compound & system & theory & remark & thermochemical threshold energy at 0 K [eV] \\
\hline
gas-phase dissociative electron attachment e⁻ + Rh(thd) → Rh⁻ + thd & thd: 2,2,6,6-tetramethyl-3,5-heptanedionato & ωB97M-V//ωB97X-D3(BJ) & not checked against measurements; a ground state's spin is unsure; spin-contaminated; an atom's spin-orbit lowering may be too small & 2.53 \\
gas-phase dissociative ionization e⁻ + 4-MeC6H4NH2 → C6H6N⁺ (SMILES Nc1cc[c]cc1) + CH3 + 2 e⁻ & parent molecule: 4-methylaniline & ωB97M-V//ωB97X-D3(BJ) & - & 12.02 \\
dissociative electron attachment to gas-phase IrH2F2 yielding H⁻ and IrHF2 & - & CCSD(T)//ωB97X-D3(BJ) & not checked against measurements & 1.83 \\
the gas-phase dissociative ionization e⁻ + Ta(NtBu)(OH)3 → Ta(OH)3⁺ + NtBu + 2 e⁻ & - & B2GP-PLYP-D3(BJ)//ωB97X-D3(BJ) & not checked against measurements & 12.38 \\
gas-phase ion-pair formation e⁻ + ReO3Me → ReO2Me⁺ + O⁻ + e⁻ & - & B2GP-PLYP-D3(BJ)//ωB97X-D3(BJ) & not checked against measurements & 14.14 \\
dissociative ionization of gaseous C2H5I to CH2I⁺ + CH3 + 2e⁻ by electron impact & parent molecule: iodoethane & PBE0-D3(BJ)//ωB97X-D3(BJ) & - & 12.19 \\
the gas-phase ion-pair formation e⁻ + TaF2 → TaF⁺ + F⁻ + e⁻ & - & PBE0-D3(BJ)//ωB97X-D3(BJ) & not checked against measurements; a ground state's spin is unsure & 10.88 \\
gas-phase dissociative ionization e⁻ + SiCl(NMe2)2 → SiCl(NMe2)⁺ + NMe2 + 2 e⁻ & - & ωB97M-V//ωB97X-D3(BJ) & not checked against measurements & 10.43 \\
the gas-phase dissociative electron attachment e⁻ + WPhF5 → WF5 + Ph⁻ & - & r2SCAN-D4//ωB97X-D3(BJ) & not checked against measurements & 1.78 \\
dissociative electron attachment to gas-phase SnH3I yielding I⁻ and SnH3 & - & ωB97M-V//ωB97X-D3(BJ) & not checked against measurements & -0.24 \\
gas-phase electron-impact dissociative ionization e + AsHI → AsI⁺ + H + 2e & - & ωB97M-V//ωB97X-D3(BJ) & not checked against measurements & 11.18 \\
OH⁺ + BH + 2e⁻ fragmentation channel of gas-phase BH(OH) under electron impact & - & B2GP-PLYP-D3(BJ)//ωB97X-D3(BJ) & not checked against measurements & 18.60 \\